{"formula": "interstitial C at the (10 -6 -4 1)/(8 -6 -2 -9) asymmetric grain boundary (70°) of hcp Ru", "case": "MLFF-screened site, rank 1 out of 94 counting from the most stable, areal solute concentration 0.99 atoms/nm²", "xc": "r2SCAN + Landauer transport", "remark": "this method missed its lab check on pure metals' clean boundaries", "solute-induced increase in specific grain boundary resistance [fΩ m²]": -0.022, "specific resistance (resistance × area) [fΩ m²]": 0.737, "⟨R⟩ for electrons impinging from the (10 -6 -4 1) grain [%]": 50.8, "⟨R⟩ for electrons impinging from the (8 -6 -2 -9) grain [%]": 56.7, "Landauer conductance divided by cross-sectional area [×10¹⁵ S/m²]": 0.7294}
{"formula": "fcc Co", "case": "Fe_Co", "xc": "RPBE", "remark": "this method missed its lab check", "principal value of the isotropic elastic dipole tensor, P (positive = expansive) [eV]": 1.3}
{"formula": "porous low-k organosilicate glass (SiCOH) with two methyl groups per three Si atoms (simulated as Si27C18O45H54)", "case": "one triplet O2 molecule, single-cell bottleneck, center-to-nearest-atom distance 2.66 Å in the pristine glass, closest approach 2.69 Å between O and H, evaluated at the transition state", "xc": "r2SCAN+rVV10", "remark": "the glass is a bond-switching model; the search can miss sites where the gas takes an electron or reacts; the top is approximate, as no saddle converged", "net Bader charge on the molecule [e]": -0.01, "on-molecule spin as a fraction of the free-molecule spin (S/S_free)": 1, "separation of the bonded atoms in the molecule [angstrom]": 1.224, "maximum host-atom displacement [angstrom]": 0.19, "strain energy stored in the glass [eV]": 0.00}
{"formula": "reaction Ti(N(CH3)2)2Cl2* + Al(N(CH3)2)2* → Al(N(CH3)2)2Cl* + Ti(N(CH3)2)2Cl* on Al-terminated Al3Ti(110)", "xc": "rev-vdW-DF2", "remark": "this method puts whole depositions too far uphill", "reaction energy for separately adsorbed reactants and products [eV]": -0.17}
{"formula": "amorphous phase of In-Ga-Zn-O with 4:2:3 cation stoichiometry", "case": "Ga atom (bonded to 5 O; 3.36 Å from the defect) at an O vacancy holding one H (charge -1; as H on metal; the missing O was bonded to 3 In and 1 Zn; nearest metals In at 2.2 Å, In at 2.2 Å, Zn at 2.3 Å, In at 2.3 Å and Ga at 3.2 Å)", "xc": "LAK on r2SCAN geometries", "remark": "such values missed their lab check; a learned potential made the glass; it may ionize in a larger cell; metals trap two of the electrons, and in HSE06 such forms are almost never as stable as charge +1", "⁷¹Ga QCC (C_Q) [MHz]": 11.2}
{"formula": "clean W(110) surface", "case": "Cl atom (in AlCl; bonded to Al) of reacted AlCl3 (split into AlCl (on W) and 2 × Cl (on W)), adsorption density 0.88 nm⁻²", "xc": "r2SCAN on r2SCAN+rVV10 geometries", "remark": "other products may be lower", "Bader effective charge of chlorine in the ground state [e]": -0.82}
{"formula": "Pca2₁ Hf0.5Zr0.5O2 with 6.25% Ce on the cation sites", "case": "(111) film, +3% biaxial strain, Hf15Zr15Ce2O64 SQS cell, single domain, axis 1 = long axis, axis 3 ∥ P (fluorite reference)", "xc": "r2SCAN+rVV10", "remark": "not checked against measurements", "e33 piezoelectric coefficient [C/m²]": -1.94, "e31 piezoelectric coefficient [C/m²]": -3.55, "e32 piezoelectric coefficient [C/m²]": -2.44, "e15 piezoelectric coefficient [C/m²]": -0.51, "e24 piezoelectric coefficient [C/m²]": 0.73}
{"formula": "IrCl(CO)3 + H2 → IrH2Cl(CO)3 (gas phase, oxidative addition)", "xc": "ωB97X-D3(BJ)", "reaction entropy ΔSr (298 K, 1 bar) [J/(mol K)]": -116.8, "vibrational zero-point term in ΔrH [kJ mol⁻¹]": 18.5}